Simulation summary

Calculations on a Ga atom (bonded to 3 N at 1.95 to 1.99 Å and 1 Ga at 2.84 Å; 1.9 Å from the defect's centre; 6.0 Å into the GaN from the interface at the Ga face (0001) of GaN) at an N vacancy (charge 0; spin moment 1 μB; 6.0 Å into the GaN from the interface at the N face (000-1) of GaN) in a stack of Si3N4 on polar-face GaN with PBEsol ΔSCF on HSE06 geometries (remark: atoms' shifts narrowly missed their lab check; one small model of the interface) yield a ΔE_init(Ga 2p) relative to the mean binding energy inside defect-free GaN of 0.31 eV and a screening contribution to the Ga 2p core-level shift, referenced to the average inside the GaN without the defect of -0.57 eV.